DFT results

With r²SCAN+rVV10, we obtain for Rb₂Np₂TiS₆ (space group C2/m, #12) a cell volume per atom of 27.9 Å³ per atom.